Simulation summary

Within rev-vdW-DF2//r2SCAN+rVV10, iPrOH adsorbed on α-cristobalite SiO2(101) with 4.9 Si-CH3 per nm² (coverage 0.61 per nm², intact) (remark: not checked against measurements) is found to have an E_slab+ads − E_slab − E_ads,free of -0.40 eV.